Relaxed structures from a DFT study of the recoil ejection of AlF from the surface of initially bare Al(110), then modified (added F: 8.9 per nm²)

They can include metastable forms, forms that only their symmetry keeps from distorting, and reference structures, such as a clean host or a free molecule. Many lattices were held, and may come from another functional. Learned potentials proposed many of the starting structures, and made any amorphous part.

A slab (64 Al and 8 F atoms), relaxed in r2SCAN with the first 24 atoms held:
72
Lattice="11.281 0 0 0 7.9769 0 0 0 28.1" pbc="T T F"
Al 1.41 1.994 2
Al 4.23 1.994 2
Al 7.051 1.994 2
Al 9.871 1.994 2
Al 1.41 5.983 2
Al 4.23 5.983 2
Al 7.051 5.983 2
Al 9.871 5.983 2
Al 0 0 3.41
Al 2.82 0 3.41
Al 5.641 0 3.41
Al 8.461 0 3.41
Al 0 3.988 3.41
Al 2.82 3.988 3.41
Al 5.641 3.988 3.41
Al 8.461 3.988 3.41
Al 1.41 1.994 4.82
Al 4.23 1.994 4.82
Al 7.051 1.994 4.82
Al 9.871 1.994 4.82
Al 1.41 5.983 4.82
Al 4.23 5.983 4.82
Al 7.051 5.983 4.82
Al 9.871 5.983 4.82
Al 2.824 0.003 6.25
Al 11.278 0.003 6.232
Al 2.824 3.988 6.25
Al 8.454 3.991 6.25
Al 11.278 3.987 6.232
Al 5.645 0.001 6.266
Al 8.454 0 6.25
Al 5.645 3.99 6.266
Al 1.411 1.995 7.699
Al 4.245 1.996 7.743
Al 9.866 1.996 7.718
Al 1.411 5.985 7.695
Al 4.239 5.984 7.745
Al 9.872 5.984 7.714
Al 7.038 1.996 7.754
Al 7.04 5.984 7.756
Al 0.003 0.018 9.095
Al 2.844 0.019 9.122
Al 8.43 0.009 9.148
Al 0.003 3.973 9.094
Al 2.844 3.972 9.121
Al 8.43 3.983 9.148
Al 5.642 0.007 9.183
Al 5.642 3.985 9.183
Al 9.875 5.984 10.55
Al 9.902 1.995 10.604
Al 1.393 5.983 10.575
Al 4.261 5.983 10.639
Al 1.402 1.994 10.724
Al 4.228 1.995 10.69
Al 7.034 1.996 10.696
Al 7.034 5.984 10.681
Al 2.847 4.049 11.868
Al 8.472 3.998 11.878
Al 11.225 4.045 11.916
Al 2.847 7.916 11.87
Al 11.225 7.92 11.917
Al 8.472 7.971 11.878
F 2.754 4.126 13.69
F 0.276 4.173 13.721
F 0.277 7.776 13.721
F 2.755 7.821 13.691
Al 1.514 0.551 14.794
F 0.388 1.983 14.849
Al 1.513 3.416 14.791
F 2.633 1.984 14.903
F 1.501 4.207 16.222
F 1.502 7.722 16.215
